Computed values

DFT-LDA gives CuOScSe (space group P4/nmm, no. 129) a ΔHf of -2.00 eV per atom. linear response in r²SCAN predicts that LiRuSnZr (space group F4̄3m, no. 216) has a λep (r2SCAN) of 0.95. HSE06 hybrid DFT gives BiScO₃ (bismuth scandate) (space group C2/c, no. 15) an ε∞ of 4.83, a lowest zone-center optical phonon frequency of 52 1/cm and a highest zone-centre phonon wavenumber with the longitudinal-optical (LO) correction of 668 1/cm. r²SCAN+rVV10 gives Cl₆Cs₂MnSn (space group P4/mbm, no. 127) a m*e along the lightest axis of 0.41 m₀, a heaviest principal electron mass of 1.09 m₀, a conduction-band density of states effective mass of 0.75 m₀, an energy separation to the next conduction band at the CBM of 0.32 eV, a smallest vertical gap to the next band up among states near the conduction band edge of 0.19 eV and an abs(Ec↑ − Ec↓) of 0.00 eV. PBEsol, Reuss's bound at 300 K predicts that BHfSc₂Sn (space group P4/mmm, no. 123) has a Reuss lower bound on the bulk modulus at T = 300 K from GGA-PBEsol of 100.3 GPa. r2SCAN meta-GGA gives HfNiTe₂ (space group P3m1, no. 156) a ρ of 7.67 g/cm^3, an energy relative to the most stable decomposition products of -80 meV per atom and an atomisation energy per atom of 4.71 eV per atom. r²SCAN+rVV10 gives Hf2TaRe (space group Fm-3m) a ρ of 16.32 g/cm^3, an energy relative to the most stable decomposition products of 274 meV per atom, an atomisation energy per atom of 7.44 eV per atom and a DOS at the Fermi level of 0.95 per eV per atom. PBEsol with the coupling to phonons predicts that Au₃Rb₂Te₃ (space group P6̄2m, no. 189) has a γ of 4.22 mJ/(mol K²). r²SCAN, from the optical spectrum predicts that MgCu2-type Al₂Sr (space group Fd3̄m, no. 227) has a plasma frequency of the conduction electrons of 5.35 eV. HSE06 hybrid DFT predicts that Na2TlBO3 (space group Pmmn) has a calculated band gap of 3.71 eV. r²SCAN, averaged at 300 K gives GaO₃Sc (space group P6₃cm, no. 185) a ⟨mh*⟩ of 2.80 m₀. r2SCAN meta-GGA predicts that NiSiW (space group P3m1, no. 156) (remark: the magnetic order is undecided) has a magnetization M of 0.13 μB per atom. an independent-particle absorption spectrum (r²SCAN+rVV10, shifted to HSE06's gap) predicts that Ba2HfS4 (space group I4/mmm) has a birefringence Δn at 589 nm of 0.038, a refractive index at 589 nm of 2.68 and a calculated offset of the absorption edge above Eg of 0.28 eV. r²SCAN+rVV10 predicts that Pb₂PoTe (space group P4/mmm, no. 123) has a ρ of 8.85 g/cm^3, an energy relative to the most stable decomposition products of 4 meV per atom and an atomisation energy per atom of 3.20 eV per atom. r²SCAN+rVV10 with independent particles and HSE06's gap, at long wavelengths gives Li11Si6As5Te22 (space group C2) (gap: HSE06, wavelength: 589, thickness: 30) a zero-frequency IPA refractive index n(0) of 3.61 and an independent-particle birefringence Δn in the long-wavelength limit of 0.426. HSE06 hybrid DFT predicts that CCa₂F₂N₂ (space group C2/m, no. 12) has a ΔHf of -2.20 eV per atom. r2SCAN meta-GGA gives SbSnTe (space group P3m1, no. 156) a calculated minimum direct band gap of 0.30 eV. an independent-particle absorption spectrum (r²SCAN, shifted to HSE06's gap) predicts that CsAuSe (space group Cmcm) has an electronic contribution to the relative permittivity at the independent-particle level of 4.59, a V-number of 11.7, a spread of the absorption onset energy E_onset between polarisations of 0.35 eV and a calculated offset of the absorption edge above Eg of 0.37 eV. r2SCAN meta-GGA gives CuGa₃Y₂ (space group P3m1, no. 156) a ΔHf of -0.68 eV per atom. HSE06 hybrid DFT gives F₆MgYb₂ (space group P2₁/c, no. 14) a calculated band gap of 2.31 eV. HSE06+D3 gives LiSeTl (space group Pnma, no. 62) a calculated band gap of 1.47 eV. r²SCAN+rVV10 gives BNa₂S₃Tl (space group Cm, no. 8) a ΔHf of -0.82 eV per atom. r²SCAN+rVV10 gives Rb6CdBr8F32 (space group P222) a cell volume per atom of 18.2 Å3/atom. r2SCAN meta-GGA gives CaThAu2Sb2 (space group P-6m2) a magnetization M of 0.00 μB per atom.